Simulation summary

We ran DFT (PBE) on GeSi2O6 (space group C2) (+1% biaxial strain parallel to (100)) (remark: doubtful) and found that its hole eff. mass (directional harmonic avg.) is 3.614 m0.
When Mg2SnSe2Te (space group P3m1) (P = 1.5 GPa) is calculated with DFT (PBE) (remark: doubtful: the gap is so narrow that the bands may be inverted), the hole eff. mass (directional harmonic avg.) is 0.341 m0.